Computed values

La2Cu2O5 in Pbam, (111) surface, ending in O (out of LaCuO) over La, Cu, O, O, LaCu (out of LaCuO) and O | DFT (r2SCAN) | moment within spheres of topmost atoms (Cu): 0.53 μB
orthorhombic CeYbSe$_3$ (cerium ytterbium selenide) in No. 63, (011) face, terminated by Se over Se, Se and Ce$_2$Yb$_2$ | r2SCAN+rVV10 | moment within spheres of topmost atoms (Ce): 0.62 μB | moment within spheres of topmost atoms (Yb): 0.53 μB
double perovskite La$_2$NiIrO$_6$, (11$\bar{3}$) face, terminated by O over 3 O | DFT (r2SCAN) | moment within spheres of topmost atoms (Ir): 0.45 μB | moment within spheres of topmost atoms (Ni): 1.55 μB
rhombohedral FeF$_3$, (11$\bar{2}$0) face, terminated by 2 F over F | r2SCAN+U | moment within spheres of topmost atoms (Fe): 3.83 μB
orthorhombic Ti$_3$Sn, (110) face, terminated by TiSn over Ti | DFT (r2SCAN) | moment within spheres of topmost atoms (Ti): 1.33 μB
orthorhombic Sr$_3$Cu$_2$O$_5$ (strontium copper oxide) in No. 71, (001) face, terminated by O over Sr | DFT (r2SCAN) | moment within spheres of topmost atoms (Cu): 0.45 μB
orthorhombic Ba$_5$Ir$_2$O$_{10}$ (barium iridium oxide) in No. 20, (110) face, terminated by a half-occupied layer of Ba$_4$O$_2$ over O | DFT (r2SCAN) | moment within spheres of topmost atoms (Ir): 0.64 μB
tetragonal K$_2$NiO$_2$ (potassium nickel oxide) in No. 139, (110) face, terminated by K$_2$NiO$_2$ over K$_2$NiO$_2$ | r2SCAN+U | moment within spheres of topmost atoms (Ni): 1.36 μB